First-principles data

ZnMnS2 in P-4m2 | HSE06 | computed bandgap: 3.56 eV
PdPo7O16 in C2 | HSE06 | computed bandgap: 2.33 eV
Pt3Ge2Sb in Cmcm | r2SCAN+rVV10 | computed bandgap: 0.00 eV
Ba3Ta2Nb4Si4O26 in Cm | r²SCAN | computed bandgap: 3.37 eV